r2SCAN meta-GGA run on ferroelectric orthorhombic hafnium(IV) oxide, strontium replacing hafnium paired with strontium replacing hafnium (remark: the host may rearrange around Sr_Hf–Sr_Hf(+2)) finished: metastable (2+/+) thermodynamic transition level above the valence band edge = 0.07 eV